Q: What does r²SCAN give for Y₂Pt₅Ga₄ (No. 69)?
A: The 450 nm reflectance is 45 %, the 550 nm reflectance is 49 %, the 633 nm reflectance is 53 % and the 650 nm reflectance is 54 %.

Task: estimate the r²SCAN result for SrCa₂LaIn₄ (No. 166).
Answer: 450 nm reflectance 63 %, 550 nm reflectance 62 %, 633 nm reflectance 59 % and 650 nm reflectance 59 %

Task: estimate the r²SCAN result for Ba₄Ni₃C₅ (No. 12).
Answer: 450 nm reflectance 32 %, 550 nm reflectance 34 %, 633 nm reflectance 35 % and 650 nm reflectance 35 %

Q: What does r²SCAN give for Ti₄AlC₂Se (No. 187)?
A: The 450 nm reflectance is 43 %, the 550 nm reflectance is 45 %, the 633 nm reflectance is 47 % and the 650 nm reflectance is 47 %.

Task: estimate the r²SCAN result for Y₂Ni₃Zn (No. 194).
Answer: 450 nm reflectance 57 %, 550 nm reflectance 64 %, 633 nm reflectance 65 % and 650 nm reflectance 65 %

Task: estimate the r²SCAN result for La₂MgAl₃ (No. 194).
Answer: 450 nm reflectance 63 %, 550 nm reflectance 65 %, 633 nm reflectance 61 % and 650 nm reflectance 61 %

Q: What does r²SCAN give for CaFeSi₃ (No. 107)?
A: The 450 nm reflectance is 47 %, the 550 nm reflectance is 51 %, the 633 nm reflectance is 56 % and the 650 nm reflectance is 56 %.

Task: estimate the r²SCAN result for Y₂Ir₄ZnGe₃ (No. 115).
Answer: 450 nm reflectance 50 %, 550 nm reflectance 53 %, 633 nm reflectance 52 % and 650 nm reflectance 53 %

Task: estimate the r²SCAN result for Pd₃Ag₃Au₂ (No. 71).
Answer: 450 nm reflectance 51 %, 550 nm reflectance 57 %, 633 nm reflectance 61 % and 650 nm reflectance 62 %

Q: What does r²SCAN give for Co2NbIn (P4/mmm)?
A: The 450 nm reflectance is 54 %, the 550 nm reflectance is 51 %, the 633 nm reflectance is 53 % and the 650 nm reflectance is 53 %.

Task: estimate the r²SCAN result for ScVRu₂ (No. 225).
Answer: 450 nm reflectance 66 %, 550 nm reflectance 58 %, 633 nm reflectance 63 % and 650 nm reflectance 64 %

Q: What does r²SCAN give for SmPdAl (No. 62)?
A: The 450 nm reflectance is 50 %, the 550 nm reflectance is 55 %, the 633 nm reflectance is 58 % and the 650 nm reflectance is 59 %.

Q: What does r²SCAN give for ScGe (No. 141)?
A: The 450 nm reflectance is 47 %, the 550 nm reflectance is 46 %, the 633 nm reflectance is 48 % and the 650 nm reflectance is 49 %.

Task: estimate the r²SCAN result for ScTa₄Ru₅ (No. 123).
Answer: 450 nm reflectance 53 %, 550 nm reflectance 49 %, 633 nm reflectance 47 % and 650 nm reflectance 47 %

Q: What does r²SCAN give for Pd₆ZnAs₂ (No. 12)?
A: The 450 nm reflectance is 50 %, the 550 nm reflectance is 58 %, the 633 nm reflectance is 62 % and the 650 nm reflectance is 63 %.

Task: estimate the r²SCAN result for Pa2OsSi2 (Immm).
Answer: 450 nm reflectance 51 %, 550 nm reflectance 56 %, 633 nm reflectance 59 % and 650 nm reflectance 60 %

Q: What does r²SCAN give for Sr₂NiZn₆Ga (No. 166)?
A: The 450 nm reflectance is 56 %, the 550 nm reflectance is 56 %, the 633 nm reflectance is 56 % and the 650 nm reflectance is 56 %.

Q: What does r²SCAN give for La2Rh2Ir3B4 (Fmmm)?
A: The 450 nm reflectance is 47 %, the 550 nm reflectance is 49 %, the 633 nm reflectance is 54 % and the 650 nm reflectance is 54 %.

Task: estimate the r²SCAN result for Ni₅Al₃Si₂ (No. 63).
Answer: 450 nm reflectance 39 %, 550 nm reflectance 41 %, 633 nm reflectance 50 % and 650 nm reflectance 52 %

Q: What does r²SCAN give for ScCuAu₄Zn₂ (No. 166)?
A: The 450 nm reflectance is 54 %, the 550 nm reflectance is 57 %, the 633 nm reflectance is 66 % and the 650 nm reflectance is 68 %.

Task: estimate the r²SCAN result for Rh₂CrAl (No. 123).
Answer: 450 nm reflectance 49 %, 550 nm reflectance 54 %, 633 nm reflectance 52 % and 650 nm reflectance 52 %

Q: What does r²SCAN give for Sc₃CoNi₂ (No. 123)?
A: The 450 nm reflectance is 41 %, the 550 nm reflectance is 38 %, the 633 nm reflectance is 40 % and the 650 nm reflectance is 41 %.

Q: What does r²SCAN give for Mg₂Ir₃Sn₂ (No. 166)?
A: The 450 nm reflectance is 46 %, the 550 nm reflectance is 55 %, the 633 nm reflectance is 55 % and the 650 nm reflectance is 55 %.

Q: What does r²SCAN give for Sc₂RuIn₃ (No. 194)?
A: The 450 nm reflectance is 52 %, the 550 nm reflectance is 53 %, the 633 nm reflectance is 55 % and the 650 nm reflectance is 55 %.

Task: estimate the r²SCAN result for Li₃Mg₁₃ (No. 38).
Answer: 450 nm reflectance 89 %, 550 nm reflectance 88 %, 633 nm reflectance 87 % and 650 nm reflectance 87 %

Task: estimate the r²SCAN result for double perovskite Ba₂DyReO₆.
Answer: 450 nm reflectance 14 %, 550 nm reflectance 10 %, 633 nm reflectance 6 % and 650 nm reflectance 5 %

Task: estimate the r²SCAN result for SrCrIn₅ (No. 123).
Answer: 450 nm reflectance 69 %, 550 nm reflectance 67 %, 633 nm reflectance 69 % and 650 nm reflectance 69 %

Q: What does r²SCAN give for SrPd₂InGe (No. 129)?
A: The 450 nm reflectance is 43 %, the 550 nm reflectance is 68 %, the 633 nm reflectance is 72 % and the 650 nm reflectance is 72 %.

Q: What does r²SCAN give for Nb₂VMo₂ (No. 166)?
A: The 450 nm reflectance is 61 %, the 550 nm reflectance is 62 %, the 633 nm reflectance is 63 % and the 650 nm reflectance is 63 %.

Task: estimate the r²SCAN result for Ti₂V₃Ru (No. 194).
Answer: 450 nm reflectance 55 %, 550 nm reflectance 57 %, 633 nm reflectance 61 % and 650 nm reflectance 63 %

Q: What does r²SCAN give for Y₂IrAl₈ (No. 123)?
A: The 450 nm reflectance is 59 %, the 550 nm reflectance is 54 %, the 633 nm reflectance is 56 % and the 650 nm reflectance is 56 %.

Task: estimate the r²SCAN result for Ca₂LuSe₃ (No. 164).
Answer: 450 nm reflectance 12 %, 550 nm reflectance 6 %, 633 nm reflectance 6 % and 650 nm reflectance 9 %